First-principles data

clean Mo(110) surface, reaction Mo(C6H6)2 → C12H11Mo* + H* (by C-H scission) at a full inhibitor layer of (dimethylamino)trimethylsilane (bound by SiMe3(NMe2) → SiC5H14N* + ½ H2; 2.0 per nm²), less one molecule per cell,, 1.54 nm² cell, gas at 10 Pa by transition-state theory on optB88-vdW//r²SCAN+rVV10 (remark: not checked against measurements; a structure isn't fully relaxed; with estimated vibrations) -> log10 of the net rate per site in s⁻¹, ignoring competing reactions (150 °C) 4.2, log10 of the net rate per site in s⁻¹, ignoring competing reactions (250 °C) 4.2, log10 of the net rate per site in s⁻¹, ignoring competing reactions (350 °C) 4.1
amorphous SiO2 with 4.1 OH per nm², reaction O-H* + MoCl5 → O-MoCl4* + HCl at a full inhibitor layer of (3-aminopropyl)triethoxysilane (bound by APTES + H* → SiC7H18NO2* + C2H6O; 1.4 per nm²), 1.45 nm² cell, gas at 10 Pa by transition-state theory on optB88-vdW//r²SCAN+rVV10 (remark: not checked against measurements; an unconfirmed saddle; one patch of a glass that a learned potential made; the separated products may be too high; the slab has a lower form; with estimated vibrations) -> log10 of the net rate per site in s⁻¹, ignoring competing reactions (250 °C) -2.1, log10 of the net rate per site in s⁻¹, ignoring competing reactions (400 °C) -2.0, log10 of the net rate per site in s⁻¹, ignoring competing reactions (550 °C) -1.9
a-Al₂O₃ with an OH site density of 7.2 sites/nm², reaction O-H* + Hf(NMe2)4 → O-Hf(NMe2)3* + HNMe2 (Hf(NMe2)4 = tetrakis(dimethylamido)hafnium) at a full inhibitor layer of (dimethylamino)trimethylsilane (bound by SiMe3(NMe2) + H* → SiC3H9* + C2H7N; 2.7 per nm²), less one molecule per cell,, 1.11 nm² cell, gas at 10 Pa by transition-state theory on optB88-vdW//r²SCAN+rVV10 (remark: not checked against measurements; one patch of a glass that a learned potential made; the slab has a lower form; with estimated vibrations) -> log10 of the net rate per site in s⁻¹, ignoring competing reactions (150 °C) 3.7, log10 of the net rate per site in s⁻¹, ignoring competing reactions (250 °C) 2.2, log10 of the net rate per site in s⁻¹, ignoring competing reactions (350 °C) 0.8
bare Ru(0001), reaction Hf(NO3)4 → HfN4O12* (with its ring open) at a full inhibitor layer of aniline (bound by aniline → C6H6N* + ½ H2; 1.9 per nm²), less one molecule per cell,, 1.57 nm² cell, gas at 10 Pa by transition-state theory on r²SCAN+rVV10 (remark: not checked against measurements; from a constrained structure, not a true saddle; other bonds change too; with estimated vibrations) -> log10 of the net rate per site in s⁻¹, ignoring competing reactions (150 °C) 4.1, log10 of the net rate per site in s⁻¹, ignoring competing reactions (250 °C) 4.0, log10 of the net rate per site in s⁻¹, ignoring competing reactions (350 °C) 4.0
amorphous HfO2 with 6.7 OH per nm², reaction O-H* + Hf(NMe2)4 → O-Hf(NMe2)3* + HNMe2 (Hf(NMe2)4 = tetrakis(dimethylamido)hafnium) at a full inhibitor layer of trimethoxy(phenyl)silane (bound by SiPh(OMe)3 + H* → SiC8H11O2* + CH4O; 2.5 per nm²), 1.19 nm² cell, gas at 10 Pa by transition-state theory on rev-vdW-DF2//r²SCAN+rVV10 (remark: not checked against measurements; from a constrained structure, not a true saddle; one patch of a glass that a learned potential made; the final products' energy is unknown; with estimated vibrations) -> log10 of the net rate per site in s⁻¹, ignoring competing reactions (150 °C) -52.7, log10 of the net rate per site in s⁻¹, ignoring competing reactions (250 °C) -43.7, log10 of the net rate per site in s⁻¹, ignoring competing reactions (350 °C) -37.5
clean W(110) surface, reaction Mo(CO)6 → Mo(CO)5* + CO* at a full inhibitor layer of benzaldehyde (bound by benzaldehyde → C7H5O* + ½ H2; 2.0 per nm²), 1.48 nm² cell, gas at 10 Pa by transition-state theory on r²SCAN+rVV10 (remark: not checked against measurements; from a constrained structure, not a true saddle; with estimated vibrations) -> log10 of the net rate per site in s⁻¹, ignoring competing reactions (150 °C) -3.8, log10 of the net rate per site in s⁻¹, ignoring competing reactions (250 °C) -3.6, log10 of the net rate per site in s⁻¹, ignoring competing reactions (350 °C) -3.4
amorphous Si₃N₄, surface groups: 4.3 NH₂/nm² + 4.3 NH/nm², reaction N-H* + Ru(EtCp)2 → N-Ru(EtCp)* + EtCpH (Ru(EtCp)2 = bis(ethylcyclopentadienyl)ruthenium) at a full inhibitor layer of dichlorodimethylsilane (bound by SiMe2Cl2 + H* → SiC2H6Cl* + HCl; 2.6 per nm²), 1.16 nm² cell, gas at 10 Pa by transition-state theory on r²SCAN+rVV10 (remark: not checked against measurements; a higher saddle may lie on the way; an unconfirmed saddle; its edge-sharing tetrahedra may be unusually reactive; one patch of a glass that a learned potential made; the separated products may be too high; the slab has a lower form; with estimated vibrations) -> log10 of the net rate per site in s⁻¹, ignoring competing reactions (150 °C) -41.3, log10 of the net rate per site in s⁻¹, ignoring competing reactions (250 °C) -33.7, log10 of the net rate per site in s⁻¹, ignoring competing reactions (350 °C) -28.5
amorphous WO₃ slab with a surface OH density of 4.1 per nm², modeling the native oxide on tungsten, reaction O-H* + Ru(tmm)(CO)3 → O-Ru(CO)3(tmm·H)* (Ru(tmm)(CO)3 = tricarbonyl(trimethylenemethane)ruthenium) at a full inhibitor layer of acetic acid (bound by AcOH + OH* → C2H3O2* + H2O; 3.4 per nm²), 1.46 nm² cell, gas at 10 Pa by transition-state theory on optB88-vdW//r²SCAN+rVV10 (remark: not checked against measurements; an unconfirmed saddle; one patch of a glass that a learned potential made; the product can fall back, so it assumes a further step that takes 1 s; with estimated vibrations) -> log10 of the net rate per site in s⁻¹, ignoring competing reactions (150 °C) -16.8, log10 of the net rate per site in s⁻¹, ignoring competing reactions (250 °C) -16.3, log10 of the net rate per site in s⁻¹, ignoring competing reactions (350 °C) -15.9
TiN(100) (clean surface), reaction [C5H7O2]* + Mo(NtBu)2(NMe2)2 → NMe2* + [C5H7O2]Mo(NtBu)2(NMe2)* (Mo(NtBu)2(NMe2)2 = bis(tert-butylimido)bis(dimethylamido)molybdenum) at a full inhibitor layer of acetylacetone (enol) (bound by Hacac → C5H7O2* + ½ H2; 3.4 per nm²), 1.78 nm² cell, gas at 10 Pa by transition-state theory on r²SCAN+rVV10 (remark: not checked against measurements; from a constrained structure, not a true saddle; its electronic state is in doubt; the final products' energy is unknown; with estimated vibrations) -> log10 of the net rate per site in s⁻¹, ignoring competing reactions (150 °C) -57.8, log10 of the net rate per site in s⁻¹, ignoring competing reactions (250 °C) -48.1, log10 of the net rate per site in s⁻¹, ignoring competing reactions (350 °C) -41.5
Cu₂O(100) with 5.6 bridging OH/nm² (model of native copper oxide), reaction C6H6N* + H2O → aniline + OH* at a full inhibitor layer of aniline (bound by aniline + OH* → C6H6N* + H2O; 4.2 per nm²), 1.43 nm² cell, gas at 10 Pa by transition-state theory on HSE06-D3(BJ)//r²SCAN+rVV10 (remark: r2SCAN+rVV10 missed its lab check on layers' densities and losses; a higher saddle may lie on the way; an unconfirmed saddle; the top comes before the co-reactant splits; with estimated vibrations) -> log10 of the net rate per site in s⁻¹, ignoring competing reactions (150 °C) -11.7, log10 of the net rate per site in s⁻¹, ignoring competing reactions (250 °C) -9.1, log10 of the net rate per site in s⁻¹, ignoring competing reactions (350 °C) -7.3, log10 of the net rate per site in s⁻¹, ignoring competing reactions (450 °C) -6.0
clean Cu(111) surface, reaction [C2H3O2]* + Ta(NMe2)5 → NMe2* + [C2H3O2]Ta(NMe2)4* (Ta(NMe2)5 = pentakis(dimethylamido)tantalum) at a full inhibitor layer of acetic acid (bound by AcOH → C2H3O2* + ½ H2; 6.7 per nm²), less one molecule per cell,, 1.48 nm² cell, gas at 10 Pa by transition-state theory on r²SCAN+rVV10 (remark: not checked against measurements; a product has no bond to the surface, and might desorb; a surface atom is drawn up, over an unknown barrier; from a constrained structure, not a true saddle; the constraint may raise the top; the product can fall back, so it assumes a further step that takes 1 s; with estimated vibrations) -> log10 of the net rate per site in s⁻¹, ignoring competing reactions (150 °C) -13.2, log10 of the net rate per site in s⁻¹, ignoring competing reactions (250 °C) -11.0, log10 of the net rate per site in s⁻¹, ignoring competing reactions (350 °C) -10.5
a-TiO₂ with an OH site density of 4.1 sites/nm², reaction O-H* + Ru(EtCp)(dmpd) → O-Ru(EtCp)* + Hdmpd (Ru(EtCp)(dmpd) = (2,4-dimethylpentadienyl)(ethylcyclopentadienyl)ruthenium), 1.46 nm² cell, gas at 10 Pa by transition-state theory on rev-vdW-DF2//r²SCAN+rVV10 (remark: this method missed its lab check on sticking probabilities; a lower path may exist; one patch of a glass that a learned potential made; the product can fall back, so it assumes a further step that takes 1 s) -> log10 of the net rate per site in s⁻¹, ignoring competing reactions (150 °C) -2.9, log10 of the net rate per site in s⁻¹, ignoring competing reactions (250 °C) -1.3, log10 of the net rate per site in s⁻¹, ignoring competing reactions (350 °C) -0.4, log10 of the net rate per site in s⁻¹, ignoring competing reactions (450 °C) 0.0